Within DD-PBE0 on HSE06 geometries, Fe in an interstitial position in α-aluminium oxide (charge +1, spin 3/2, about Ci symmetry, nucleus: Al with 6 O at 1.84 to 1.97 Å, 3.68 Å from the atom with the most spin, mean of 2 alike) (remark: the sign means little, as η is near 1) is found to have a ²⁷Al nuclear quadrupole coupling constant (NQCC) of -2.39 MHz.